Computed values

Compound, Space group, System, Method, Remark, Result
amorphous Al2O3 with 7.2×10¹⁴ OH/cm², -, "MoO2Cl2 adsorbed on a full inhibitor layer of aniline (bound by aniline + OH* → C6H6N* + H2O; 4.5 per nm²), in-plane cell area 1.11 nm²", r2SCAN+rVV10, one patch of a glass that a learned potential made; the slab has a lower form, d_min(Mo_molecule–H_inhibitor) 3.23 Å; precursor Mo height relative to the top of the undisturbed layer (highest heavy atom) 2.5 Å; sum of the Bader net atomic charges over the adsorbed molecule -0.03 e
cyclo[CH(SiI)CHCHCHCH] adsorbed on Si-terminated NbSi2(10-12), -, -, rev-vdW-DF2, -, q_Bader(ads) -1.55 e; ΔΦ upon adsorption (1 adsorbate per 1.53 nm²) -0.28 eV; highest unscaled harmonic adsorbate frequency ω_max 3115 cm⁻¹
solid Cu(S2CNMe2)2, -, "molecular solid crystallizing in C2/c, primitive cell containing 4 formula units", rev-vdW-DF2, -, mass per unit volume 1.799 g cm⁻³; unique-axis lattice constant 19.305 Å; lowest zone-centre optical phonon wavenumber 16 cm⁻¹
atomic oxygen adsorbed on ruthenium (10-15) with oxygen preadsorbed at 5.9 atoms/nm², -, slab cell with a surface area of 1.69 nm², rev-vdW-DF2, this method missed its lab check on clean surfaces; the search may have missed a lower arrangement of the layer; the clean surface's cell may differ in width, adsorption energy relative to that on the clean surface (positive = destabilized) 0.78 eV
cubic carbon (C), #227, "(111)[11-2] shear superimposed on a constant hydrostatic tensile stress of 2 GPa, other stress components relaxed, stress and strain relative to the hydrostatic state", DFT (r2SCAN), -, true shear stress at a shear strain of 1.4% 7.22 GPa; true shear stress at a shear strain of 3.5% 17.7 GPa; true shear stress at a shear strain of 7% 34.0 GPa; true shear stress at a shear strain of 10.5% 48.9 GPa; true shear stress at a shear strain of 14% 62.1 GPa; true shear stress at a shear strain of 17.5% 73.4 GPa
monoclinic zirconium(IV) oxide, #14, "In(Zr) defect, total magnetization (μB): 1 for q = 0, 0 for q = -1", hybrid DFT (HSE06), the same atoms are lower as another defect; from an extrapolated curve; such values missed their lab check, "relaxation energy in charge state 0, from the equilibrium geometry of charge state -1 1.16 eV; Huang–Rhys factor on the q = 0 potential energy surface, starting from the q = -1 structure 30"
"initially bare GaAs(110), after adsorbing 17.7 Cl per nm²", -, "removal of one surface atom as AsCl3(g), 1.35 nm² cell", RPBE//r2SCAN+rVV10, "not checked against measurements; a rebuilt layer, which a real surface needn't reach; an upper bound", "energy cost of removal at the easiest site found, with any ligands abstracted from the surface -1.06 eV"
the reaction SiCl3OC(CH3)(CHC(CH3)(O))* → SiCl2OC(CH3)(CHC(CH3)(O))* + Cl* on Ru/Si-terminated CsCl-type RuSi(110), -, -, RPBE//rev-vdW-DF2, -, E_TS − E(gas-phase reactant) 1.93 eV